Computed values

compound  system  method  result
Mo((CH3)3CN)2(CH3NCH2)(N(CH3)2) adsorbed on Si-terminated tetragonal MoSi2(112)  -  rev-vdW-DF2  d_max(C-C) within the adsorbate 1.54 Å
Ta(NH2)Cp(CO) adsorbed on N-terminated ε-TaN(10-11)  -  rev-vdW-DF2  d_max(C-C) within the adsorbate 1.43 Å; intramolecular C–O bond length of the adsorbed species 1.35 Å; intramolecular Ta–N bond length of the adsorbed species 2.21 Å
TaCp(CO)4 adsorbed on Al-terminated Al3Ta(110)  -  rev-vdW-DF2  d_max(C-C) within the adsorbate 1.44 Å; d_max(C-O) within the adsorbate 1.46 Å
cyclo[CH2CH2CH2CH2CH2]* on Co/Si-terminated CoSi(100)  -  rev-vdW-DF2  d_max(C-C) within the adsorbate 1.55 Å
cyclo[CH(SiCl2)CHCHCHCH] ring on the Ru/Si termination of CsCl-type RuSi(110)  -  rev-vdW-DF2  d_max(C-C) within the adsorbate 1.53 Å
Ru(Me-amd)2(CO)2 adsorbed on Ru(10-15) precovered with 5.9 CO per nm²  1.69 nm² cell, Me-amd: N,N'-dimethylacetamidinate  rev-vdW-DF2  d_max(C-C) within the adsorbate 1.51 Å; d_max(Ru-C) within the adsorbate 1.96 Å; d_max(C-O) within the adsorbate 1.23 Å
cyclo[CH(SiI)CHCHCHCH]* on Ni/Si-terminated NiSi(111)  -  rev-vdW-DF2  d_max(C-C) within the adsorbate 1.55 Å
CH3CH2CH2CH3 on N/Ti-terminated TiN(100)  -  rev-vdW-DF2  d_max(C-C) within the adsorbate 1.53 Å
cyclo-[CH2CH2CH2CH2CH2] on Si-terminated CoSi2(111)  -  rev-vdW-DF2  d_max(C-C) within the adsorbate 1.55 Å
Ti(CH3CH(CH2)CH3)I3 adsorbed on Al-terminated γ-TiAl(110)  -  rev-vdW-DF2  d_max(C-C) within the adsorbate 1.55 Å; d_max(Ti-I) within the adsorbate 2.92 Å